First-principles data

Formula & Case & Functional & Remark & NQCC C_Q for ¹⁷O [MHz] & Asymmetry parameter of the nuclear quadrupole interaction \\
\hline
InGaZnO$_{4}$ with an amorphous structure & O atom (bonded to 2 In, 1 Ga and 1 Zn; 3.65 Å from the defect) at an O vacancy (charge +2; the missing O was bonded to 3 In and 1 Ga; nearest metals Ga at 2.1 Å, In at 2.3 Å, In at 2.4 Å, In at 2.5 Å and Zn at 3.1 Å) & r²SCAN & such values missed their lab check; a learned potential made the glass; includes a lasting rearrangement of the glass & -3.32 & 0.21 \\